Calculated properties

rev-vdW-DF2 run on monoclinic LiAlP2S6 (C2/c, #15), atomically thin sheet, 1 monolayer finished: electron affinity = 3.82 eV
N12 run on Cu2CdIn2Se5 (Cm), (010) surface, 4.1 Å film finished: electron affinity = 3.72 eV
PBEsol run on rhombohedral KBiSe2 (R3m, #160), (11-20) face, 6.3 Å thick film finished: electron affinity = 3.33 eV
PBEsol run on tetragonal MgSnSb2 (I-42d, #122), (110) face, 9.2 Å thick film finished: electron affinity = 4.42 eV
TASK run on orthorhombic SnTeS4 (Pmn21, #31), atomically thin sheet, 1 monolayer finished: electron affinity = 4.77 eV
r²SCAN+D4 run on orthorhombic BiAlO3 (Pcca, #54), (001) face, 19.6 Å thick film finished: electron affinity = 3.65 eV
revTPSS run on rhombohedral CdSnCl6 (R-3, #148), (11-20) face, 9.4 Å thick film finished: electron affinity = 6.11 eV
AM05 run on Na3NbSe4 (I-43m), (001) surface, 7.4 Å film finished: electron affinity = 4.14 eV
r²SCAN+D3(BJ)-ATM run on monoclinic Al2O3 (P21/c, #14), (001) face, 7.5 Å thick film finished: electron affinity = 3.76 eV; vs experiment: Al2O3 (phase not stated): electron affinity = 1.35 eV
HSE06 run on trigonal YCu3P2 (P-3m1, #164), (11-20) face, 5.9 Å thick film (remark: doubtful) finished: electron affinity = 4.05 eV
r²SCAN run on trigonal CsAgTeCl6 (P312, #149), (11-20) face, 6.9 Å thick film finished: electron affinity = 4.30 eV
HSE12 run on rhombohedral Sr2SeBr2 (R-3m, #166), atomically thin sheet, 3 ML finished: electron affinity = 2.83 eV
HSE06 run on La2GeS5 (Pbam), (100) surface, 3.9 Å film finished: electron affinity = 5.00 eV
PBEsol run on hexagonal Ca2NCl (P63/mmc, #194), (11-20) face, 7.2 Å thick film finished: electron affinity = 1.66 eV
r²SCAN run on monoclinic Cd3Zn3S4Se2 (C2, #5), (100) face, 12.1 Å thick film finished: electron affinity = 4.00 eV
LDA run on trigonal ordered Mg0.25Zn0.75Te (P3m1, #156), (11-20) face, 4.3 Å thick film finished: electron affinity = 2.96 eV
HSE06 run on orthorhombic Cu2GeSSe2 (Cmc21, #36), (100) face, 11.5 Å thick film finished: electron affinity = 3.99 eV
PBEsol run on cubic BaAgAlH6 (F-43m, #216), (110) face, 8.1 Å thick film finished: electron affinity = 3.65 eV
r²SCAN+SOC run on trigonal CaZn2Bi2 (P-3m1, #164), (11-20) face, 9.1 Å thick film finished: electron affinity = 3.20 eV
HSE06 run on MnSb2O6 (P-31m), (11-20) surface, 10.4 Å film finished: electron affinity = 5.58 eV
HSE06+D3 run on YTeBr (Pmmn), sheet, 2 layers finished: electron affinity = 3.85 eV
r²SCAN run on CsTlF2 (C2/m), (001) surface, 10.8 Å film finished: electron affinity = 1.56 eV
HISS run on cubic NaO3Cl, (110) face, 9.3 Å thick film finished: electron affinity = 0.88 eV
PBEsol run on monoclinic ordered AlAs0.4Sb0.6 (Cm, #8), (010) face, 8.4 Å thick film finished: electron affinity = 4.28 eV